Calculated properties

* Hf2WSe2Te4 [P3m1, no. 156]: r²SCAN+rVV10 min. optical phonon freq. at Γ (imag. as negative) 18.51 cm⁻¹